With TASK, we obtain for a Ga dangling bond (backed by three As) with Si in place of the Ga near the interface of Al2O3 on In0.5Ga0.5As(110) (1.1 Å into the In0.5Ga0.5As from interface 1, the upper (110) face of In0.5Ga0.5As against Al2O3) (remark: one site in one model; shallow levels aren't counted) a stable charge with the Fermi level at the VBM of In0.5Ga0.5As of 1 e and a stable charge with the Fermi level at the CBM of In0.5Ga0.5As of 0.00 e.